Computed values

Task: estimate the rev-vdW-DF2 result for AsBaClMn (space group Cm, no. 8) (under biaxial strain of +2.4% in the (001) plane).
Answer: theoretical energy band gap 0.56 eV

Q: What does HSE06 give for a two-dimensional (2D) nanosheet of BrCl₃Hf₄N₄?
A: The theoretical energy band gap is 3.26 eV.

Q: What does PW91 give for GeNiPtSi (space group P2₁/m, no. 11) (under biaxial strain of -2.25% in the (100) plane)?
A: The theoretical energy band gap is 0.00 eV.

Task: estimate the HSE06@PBE result for Hf₄Se₁₀Zr (space group P3̄m1, no. 164) (under biaxial strain of +2.4% in the (0001) plane).
Answer: theoretical energy band gap 1.07 eV

Q: What does GLLB-SC give for GeHfO₈Si₂ (space group Imm2, no. 44) (under biaxial strain of -1% in the (001) plane)?
A: The theoretical energy band gap is 5.17 eV.

Task: estimate the HSE06 result for Ag₂O₂Zn (space group P2₁/c, no. 14) (using the Na₂ZnO₂ cell parameters).
Answer: theoretical energy band gap 0.37 eV

Task: estimate the PBEsol result for N₃W₄ (space group I4/mmm, no. 139).
Answer: theoretical energy band gap 0.00 eV

Task: estimate the HSE06 result for MgCdB4H16 (space group Cmm2).
Answer: theoretical energy band gap 5.80 eV

As measured, NaNbO3 (Pbcm) has a band gap of 3.28 eV (approximate).
Task: estimate the PBE0@PBE result for NaNbO₃ (space group Pna2₁, no. 33).
Answer: theoretical energy band gap 5.37 eV

Q: What does rVV10 give for S₂Te₂VZr (space group P6̄m2, no. 187) (using the WZrS₂Te₂ cell parameters)?
A: The theoretical energy band gap is 0.00 eV.

Task: estimate the PBEsol result for Li₂NbO₇SrTa (space group I4mm, no. 107).
Answer: theoretical energy band gap 1.59 eV

Task: estimate the PBEsol result for S₅SeSn₆ (space group P2/m, no. 10) (using the Pb₆S₅Se cell parameters).
Answer: theoretical energy band gap 0.00 eV